First-principles data

With DFT (r2SCAN), we obtain for Mn2Fe4PdNi5 in P2/m (remark: doubtful: it relaxed to a cell whose proportions differ from the given one's by over 8%) a density of states within about 0.4 eV of the Fermi energy of 0.594 states/eV per atom, an electron spin polarization in an energy window around EF of -51.73 % and a largest single-site spin moment (m_max) of 3.789 Bohr magnetons.

Calculations on Co substituting for Ni (next to 8 Cu and 2 Ni) in YNi3Cu9 in P-1 (1 in 6) with BEEF-vdW yield a density of states within about 0.4 eV of the Fermi energy of 0.552 states/eV per atom, an electron spin polarization in an energy window around EF of -14.79 %, a cell spin magnetic moment of 1.413 Bohr magnetons and a largest single-site spin moment (m_max) of 1.242 Bohr magnetons.

With TM, we obtain for a neutral Rh-on-Ti antisite defect in Mg3TiRh4 in R-3m, no. 166 (32-atom cell) a density of states within about 0.4 eV of the Fermi energy of 0.560 states/eV per atom.

With HSEsol, we obtain for a neutral As-site vacancy (site 2 of 3) in Sr2Cu3NiAs4 in P-4m2, no. 115 (30-atom cell) a density of states within about 0.4 eV of the Fermi energy of 0.355 states/eV per atom.

Calculations on a neutral La-site vacancy (12-fold site) in La2Ag2Sn3 in P2_1/m, no. 11 (28-atom cell) with SG4 yield a density of states within about 0.4 eV of the Fermi energy of 0.398 states/eV per atom.

Calculations on a neutral Ti vacancy in Ba3Ti2O6 in I4/mmm (44-atom cell) with DFT (r2SCAN) yield a density of states within about 0.4 eV of the Fermi energy of 0.270 states/eV per atom.

With DFT (PBEsol), we obtain for Pb substituting for Ga in Co3GaAl3 in R-3m (1 in 4) a density of states within about 0.4 eV of the Fermi energy of 0.560 states/eV per atom, an electron spin polarization in an energy window around EF of 2.96 %, a cell spin magnetic moment of 3.084 Bohr magnetons and a largest single-site spin moment (m_max) of 0.334 Bohr magnetons.

Calculations on a Nb atom occupying a Ti lattice site in titanium monosilicide in Cmmm, no. 65 (1 in 16) with rev-vdW-DF2 yield a density of states within about 0.4 eV of the Fermi energy of 0.601 states/eV per atom.

Calculations on TiPd3 in I4/mmm with DFT (PBEsol) yield a density of states within about 0.4 eV of the Fermi energy of 0.645 states/eV per atom.

Calculations on In substituting for Si (site 1 of 10) in GeSi13C2 in Cm (1 in 26) with DFT (r2SCAN) yield a density of states within about 0.4 eV of the Fermi energy of 0.120 states/eV per atom.

Calculations on MoIrSi in Pnma, no. 62 with DFT (PBEsol) yield a density of states within about 0.4 eV of the Fermi energy of 0.711 states/eV per atom.

With DFT (r2SCAN), we obtain for a neutral Te vacancy in BaLaTe2 in P63/mmc (32-atom cell) a density of states within about 0.4 eV of the Fermi energy of 0.592 states/eV per atom.

With HSE12s, we obtain for Zr5Ta3C4 in Cm, no. 8 a density of states within about 0.4 eV of the Fermi energy of 0.466 states/eV per atom.

Calculations on an Al atom occupying a Mg lattice site in MgZr4Cu in P4/mmm, no. 123 (1 in 4) with DFT (r2SCAN) yield a density of states within about 0.4 eV of the Fermi energy of 0.828 states/eV per atom.

With DFT (PBEsol), we obtain for Cr4GeC2P in P-6m2, no. 187 a density of states within about 0.4 eV of the Fermi energy of 0.920 states/eV per atom, an electron spin polarization in an energy window around EF of 8.97 % and a largest single-site spin moment (m_max) of 0.582 Bohr magnetons.

Calculations on TaCuGaAl in Pmmm, no. 47 with DFT (PBEsol) yield a density of states within about 0.4 eV of the Fermi energy of 0.261 states/eV per atom.

With DFT (r2SCAN), we obtain for ruthenium monophosphide in C2/m, no. 12 a density of states within about 0.4 eV of the Fermi energy of 0.416 states/eV per atom, a VRH shear modulus G of 50.34 GPa, a VRH Young's modulus of 140.2 GPa, a νH of 0.393, an isotropic aggregate VP of 5.949 km s⁻¹ and a transverse wave speed cT in a polycrystalline solid of 2.501 km s⁻¹.

With HISS, we obtain for a neutral Ca-on-Zn antisite (8-fold site) in Ca2Au3Zn6 in P31m (33-atom cell) a density of states within about 0.4 eV of the Fermi energy of 0.329 states/eV per atom.

Calculations on a Zr atom occupying an Y lattice site in YAuSi in P6_3mc, no. 186 (1 in 8) with DFT (r2SCAN) (remark: doubtful) yield a density of states within about 0.4 eV of the Fermi energy of 0.419 states/eV per atom.

Calculations on a neutral Ti-on-W antisite defect in TiW2NbSe8 in P-6m2, no. 187 (36-atom cell) with rVV10 yield a density of states within about 0.4 eV of the Fermi energy of 0.524 states/eV per atom.

Calculations on an Y atom occupying a Ca lattice site in Ca2MgCu4Si3 in C222, no. 21 (1 in 6) with DFT (r2SCAN) yield a density of states within about 0.4 eV of the Fermi energy of 0.395 states/eV per atom.

With BLYP, we obtain for a neutral Au-site vacancy (4-fold site) in La2Au3Zn4Ga in P-4m2, no. 115 (30-atom cell) a density of states within about 0.4 eV of the Fermi energy of 0.624 states/eV per atom.

Calculations on V12GaCoRh2 in Fm-3, no. 202 with DFT (PBEsol) yield a density of states within about 0.4 eV of the Fermi energy of 1.101 states/eV per atom and a mixing enthalpy with respect to Pm-3 V6GaRh and Pm-3 V6CoRh of 6.189 meV/atom.

With DFT (PBEsol), we obtain for Sr4Zn3Si in Pmm2 a density of states within about 0.4 eV of the Fermi energy of 0.776 states/eV per atom.